DFT results

TiPt8 (space group I4/mmm), (100) top surface, current along [001], single crystal with fully diffuse surfaces | r2SCAN + a Boltzmann size-effect model (remark: not checked against measurements; its bulk resistivity comes from a calculation that missed its lab check) | resistivity of a 5 nm wide square wire at 295 K: 26.5 micro-ohm cm | resistivity of a 10 nm wide square wire at 295 K: 19.2 micro-ohm cm | resistivity of a 20 nm wide square wire at 295 K: 15.2 micro-ohm cm
WC-type TaN, (10-10) single crystal, in-plane transport perpendicular to [0001], fully diffuse surface scattering (p = 0) | r2SCAN + a Boltzmann size-effect model (remark: not checked against measurements; its bulk resistivity comes from a calculation that missed its lab check) | resistivity of a 5 nm wide square wire at 295 K: 377 micro-ohm cm | resistivity of a 10 nm wide square wire at 295 K: 211 micro-ohm cm | resistivity of a 20 nm wide square wire at 295 K: 124 micro-ohm cm
4H-Ag (space group P6_3/mmc, hexagonal), single-crystalline, specularity parameter p = 0, average over crystal orientations | r2SCAN + a Boltzmann size-effect model (remark: not checked against measurements) | resistivity of a 5 nm wide square wire at 295 K: 18.5 micro-ohm cm | resistivity of a 10 nm wide square wire at 295 K: 10.3 micro-ohm cm | resistivity of a 20 nm wide square wire at 295 K: 6.10 micro-ohm cm | resistivity of a 50 nm wide square wire at 295 K: 3.54 micro-ohm cm
tetragonal YCo2B2 (space group I4/mmm, tetragonal), (110) single crystal, transport along [1-10], fully diffuse surface scattering (p = 0) | r2SCAN + a Boltzmann size-effect model (remark: not checked against measurements; its bulk resistivity comes from a calculation that missed its lab check) | resistivity of a 5 nm wide square wire at 295 K: 56.5 micro-ohm cm | resistivity of a 10 nm wide square wire at 295 K: 35.4 micro-ohm cm | resistivity of a 20 nm wide square wire at 295 K: 24.6 micro-ohm cm
LiIrAl2 (space group Fm-3m), (001) top surface, current in that plane and perpendicular to [110], single crystal with fully diffuse surfaces | r2SCAN + a Boltzmann size-effect model (remark: not checked against measurements; its bulk resistivity comes from a calculation that missed its lab check) | resistivity of a 5 nm wide square wire at 295 K: 25.8 micro-ohm cm | resistivity of a 10 nm wide square wire at 295 K: 17.8 micro-ohm cm | resistivity of a 20 nm wide square wire at 295 K: 13.7 micro-ohm cm
Heusler Ni2TaAl, (111) single crystal, in-plane transport perpendicular to [10-1], fully diffuse surface scattering (p = 0) | RPBE + a Boltzmann size-effect model (remark: not checked against measurements; its bulk resistivity comes from a calculation that missed its lab check; the lattice has imaginary phonons at 295 K in one or more functionals) | resistivity of a 5 nm wide square wire at 295 K: 87.5 micro-ohm cm | resistivity of a 10 nm wide square wire at 295 K: 74.1 micro-ohm cm | resistivity of a 20 nm wide square wire at 295 K: 67.8 micro-ohm cm
hexagonal LuNi4B (space group P6/mmm, hexagonal), (10-10) single crystal, in-plane transport perpendicular to [-12-10], fully diffuse surface scattering (p = 0) | r2SCAN + a Boltzmann size-effect model (remark: not checked against measurements; its bulk resistivity comes from a calculation that missed its lab check) | resistivity of a 5 nm wide square wire at 295 K: 18.3 micro-ohm cm | resistivity of a 10 nm wide square wire at 295 K: 14.1 micro-ohm cm | resistivity of a 20 nm wide square wire at 295 K: 12.0 micro-ohm cm
C49-TiSi2, (011) single crystal, transport along [100], fully diffuse surface scattering (p = 0) | r2SCAN + a Boltzmann size-effect model (remark: not checked against measurements; its bulk resistivity comes from a calculation that missed its lab check) | resistivity of a 5 nm wide square wire at 295 K: 42.0 micro-ohm cm | resistivity of a 10 nm wide square wire at 295 K: 28.1 micro-ohm cm | resistivity of a 20 nm wide square wire at 295 K: 20.9 micro-ohm cm